First-principles data

Task: estimate the r²SCAN+rVV10 result for vacancy-compensated Ca-doped Pca2₁ HfO2, Ca on 6.25% of cation sites and vacancies on 3.12% of O sites ((111)-oriented film at -2% biaxial strain, single Hf30Ca2O62 special quasirandom structure).
Answer: V/N_cation 32.73 Å³, average anion off-centring along the polar direction, relative to the fluorite sites 0.279 Å and mean in-plane stress (tensile positive) -7.9 GPa

Task: estimate the DFT (r2SCAN) result for a threefold-coordinated Si atom with one dangling bond and three Si neighbours, near the interface between Al2O3 and Si(001) (distance from interface 1 0.9 Å, within Si, upper (001) face adjoining Al2O3) (remark: one site in one model; the same calculation in HSE06 failed its lab check).
Answer: (0/-1) charge transition level above the Si VBM 0.38 eV

Task: estimate the rev-vdW-DF2//r²SCAN+rVV10 result for the reaction Al* + 3 F* + SiH4(g) → Al vacancy + AlHF2(g) + SiH3F(g) at a top Al atom (originally bonded to 3 O and 3 F) on fluorinated α-Al2O3(0001) with 15.3 F/nm² (surface unit cell of 1.37 nm²) (remark: r2SCAN+rVV10 missed its lab check on which materials etch).
Answer: energy change of the overall reaction per etched atom 4.42 eV

Task: estimate the DFT (r2SCAN) result for a Zn atom (bonded to 4 O; 2.40 Å from the defect) at interstitial H (charge +1; as a hydroxyl; nearest metals Zn at 2.4 Å, Zn at 2.5 Å, Zn at 2.5 Å, Zn at 2.6 Å and Zn at 2.7 Å) in amorphous indium-zinc oxide (1:5 In:Zn) (remark: not checked against measurements; a learned potential made the glass; includes a lasting rearrangement of the glass; without the cell's charged background, about 0.2 eV higher per unit of positive charge; with the core hole its sign may differ).
Answer: initial-state contribution to the Zn 1s binding energy shift from the average over Zn atoms in the defect-free film 0.40 eV and defect-induced initial-state shift in the Zn 1s binding energy of the same atom -0.05 eV

Task: estimate the HSE06 on r²SCAN+rVV10 geometries result for rock salt GaN with Mg on 25% of the cation sites and Ta on 12.5% of the cation sites (stress-free, one quasi-random Ga30Mg12Ta6N48 cell) (remark: not checked against measurements).
Answer: valence band offset relative to the wurtzite phase (anion-aligned) -0.30 eV and conduction-band offset relative to the wurtzite phase, aligned at the anions -0.15 eV

Task: estimate the DFT (PBEsol) result for a rutile TiO2/SnO2 (001) superlattice (5 and 1 cation planes in turn, stress-free, space group Cmcm, the ideal rutile cell's axes a ≤ b, single domain at 0 K and fixed strain) (remark: the same calculation in r2SCAN+rVV10 missed its lab check; the rutile cell can't hold a distortion that may lower it; a very soft mode makes the permittivity uncertain normal to the layers; undoped rutile TiO2 comes out much too soft).
Answer: Tr(ε_static)/3 235, cross-plane static dielectric constant κ 415, ε_s along a 146, static dielectric constant along b 146 and ε_c(0) 415

Task: estimate the HSE06-D3(BJ)//r²SCAN+rVV10 with a CCSD(T) cluster correction result for the etch step (*O)3Si(CH3) + HF(g) + HF(g) → (*O)3SiF + CH4(g) + HF(g) (HF replacing CH3, with a second HF as the proton's relay) on SiO2 (amorphous, Si-CH3 coverage 4.1 nm⁻²) (at the silicon atom originally bound to oxygen at 1.62, 1.64 and 1.67 Å and to carbon at 1.85 Å, with the 1.85 Å bond being cleaved, 1.45 nm² slab model) (remark: not checked against measurements; one patch of a glass that a learned potential made; one site of one small amorphous model).
Answer: E(slab with both reactants co-adsorbed) − E(slab) − ΣE(isolated molecules) -0.77 eV

Task: estimate the BEEF-vdW on rescaled rev-vdW-DF2 geometries result for Co/Si-terminated CoSi(100) with one Si atom 3.0 Å below the surface replaced by Mo (remark: the same calculation in rev-vdW-DF2 missed its lab check on pure metals).
Answer: segregation energy ΔE_seg referenced to a like site 4.4 Å beneath the surface (negative values favour this site) -0.04 eV

Q: What does DFT (r2SCAN) give for P21/c Hf0.5Zr0.5O2 with 3.12% of the cations replaced by Ba, charge-balanced by O vacancies at 1.56% site concentration (epitaxially strained to the (001) plane of the polar phase at 0% biaxial strain, in its own lowest-energy orientation, single Zr16Hf15BaO63 SQS) (remark: not checked against measurements)?
A: The mean static dielectric constant at fixed strain is 19.4, the static permittivity normal to the film at fixed strain, with its long axis along the film's normal and its twofold axis in the film's plane is 16.5, the mean optical dielectric constant is 4.72, the smallest principal component of the clamped static dielectric tensor is 16.0, the middle principal static relative permittivity at fixed strain is 20.9 and the largest principal static ε_r at constant strain is 21.2.

Task: estimate the rev-vdW-DF2 result for AlMe2Cl adsorbed on Pt(111), with a quarter layer of O in fcc hollows (2×2) (coverage 0.94 per nm², intact) (remark: at best metastable, as a reacted form is lower in r2SCAN+rVV10).
Answer: shortest bond length between an Al atom of the adsorbate and an O atom of the surface 1.87 Å

Task: estimate the rev-vdW-DF2 result for the surface reaction SiClOCH(CH2N(CH3)2)(CH3)(ads) → dmap(ads) + SiCl(ads) on Ni/Si-terminated NiSi(111) (dmap: 1-dimethylamino-2-propoxide) (remark: not checked against measurements).
Answer: energy change of the surface reaction, each species adsorbed on its own -0.53 eV

Task: estimate the PBE0-D3(BJ)//ωB97X-D3(BJ) result for the gas-phase ion-pair formation e⁻ + GaF3(SMe2) → GaF2(SMe2)⁺ + F⁻ + e⁻ (remark: not checked against measurements).
Answer: thermodynamic threshold (T = 0 K) 8.97 eV

Task: estimate the rev-vdW-DF2 result for the band of the antisymmetric C-H stretch of CH2 bonded to two C (mixed with the antisymmetric C-H stretch of CH2 bonded to C and Si; one mode per cell) at the reacting site after the step Si-H* + Si(nPr)(OMe)3 → Si-Si(nPr)(OMe)2* + MeOH on Si(100)-(2×1), with one H on each dimer atom (1.2 nm² cell) (remark: the product may have lower forms).
Answer: average bond length for the stretching mode 1.106 Å

Q: What does r²SCAN+rVV10 give for (benzene)(1,3-cyclohexadiene)ruthenium adsorbed on a full inhibitor layer of (dimethylamino)trimethylsilane (bound by SiMe3(NMe2) → SiC5H14N* + ½ H2; 1.9 per nm²) on bare Ru(0001) surface (1.57 nm² surface unit cell)?
A: The minimum molecule–inhibitor H–H distance is 2.11 Å, the elevation of the precursor's Ru above the highest non-hydrogen atom of the undisturbed layer is 2.6 Å and the Q_Bader(adsorbate) is 0.00 e.

Task: estimate the r²SCAN on HSE06 geometries result for a silicon–carbon divacancy in beta-silicon carbide (3C polytype, charge +1, spin 3/2, about C3v symmetry, nucleus: Si with 4 C at 1.84 to 1.89 Å, 1.84 Å from the atom with the most spin, mean of 6 alike) (remark: a state with opposed spins is lower; not HSE06's ground state; the isotropic part lacks core polarization).
Answer: A_iso(²⁹Si) 10.9 MHz and anisotropic part b of the silicon-29 hyperfine interaction (where A∥ = a + 2b) 0.18 MHz

Q: What does r²SCAN with a full core hole give for an O atom (neighbours Ga at 1.86 Å (which has 4 O), Zn at 1.94 Å (4 O), In at 2.21 Å (5 O); 2.61 Å from the defect) at an O vacancy (charge +2; the missing O was bonded to 2 In and 2 Zn; nearest metals Zn at 2.4 Å, In at 2.4 Å, In at 2.4 Å, Zn at 2.9 Å and Zn at 3.4 Å) in amorphous 1:1:4 indium-gallium-zinc oxide (spectral broadening 1 eV, measured ZnO peak used as the energy calibration standard) (remark: such values missed their lab check; a learned potential made the glass)?
A: The oxygen K-edge photoabsorption onset (defined by σ reaching 0.25 Mb) is 531.95 eV, the centre of gravity of the oxygen K-edge X-ray absorption spectrum over 528–548 eV is 538.11 eV, the E_peak (O K-edge XAS, peak 1 of 2) is 534.6 eV and the absorption peak position E_peak at the O K edge (peak 2 of 2) is 542.9 eV.